Computed values

Crystal; Symmetry; Method; Result
intermetallic Sc2Co; I4/mcm; B3LYP; "spin moment of Sc 0.00 μB; spin moment of Co 1.30 μB"
hcp scandium; P6_3/mmc; SCAN; spin moment of Sc 0.45 μB
intermetallic Sc2Al; P6_3/mmc; vdW-DF-cx; spin moment of Sc 0.00 μB
C14 ScFe2; -; BEEF-vdW; "spin moment of Sc 0.55 μB; spin moment of Fe 2.11 μB"